Simulation summary

crystal & symmetry & system & theory & remark & result \\
\hline
NbTaLi$_{2}$O$_{6}$ & R3 & +3% shear strain between [1-100] and [11-20] & PET-OMAD-S (machine-learned potential) & - & strain energy per atom 2.306 meV per atom; shear stress τ 2.337 GPa \\
BiLuLi$_{2}$S$_{4}$ & C2/m & - & SevenNet-l3i5+D3(BJ) (machine-learned potential) & - & formation energy per atom -1.4 eV atom⁻¹ \\
GaAlSbAs & Pmm2 & - & DFT (PBEsol) & without LO-TO splitting & highest optical phonon frequency at Γ 342 cm-1 \\
Ti$_{3}$CaBa$_{2}$O$_{9}$ & Amm2 & - & DFT (PBE) & - & calculated E$_{g}$^dir 2.675 eV \\